DFT results

Formula, Space group, System, Theory, Result, lab value
TiO2-II, Pbcn, -, SCAN, calculated lowest direct bandgap 3.015 eV, "TiO2 (anatase, I41/amd): smallest direct gap = 3.5 eV"
lonsdaleite (C), "P6_3/mmc, #194", (0001) in-plane biaxial strain of +1%, DFT-LDA, hole conductivity effective mass (directional harmonic mean) 0.455 m₀, "unstrained C (diamond, Fd-3m): hole mass = 0.75 m_e (Hall effective mass)"
SnGe, "R-3m, #166", -, DFT-LDA, DOS at E_F 0.189 states/eV per atom, -
Nb3ZrO8, "Cmmm, #65", -, r2SCAN meta-GGA, volume per atom 10.4 A^3/atom, -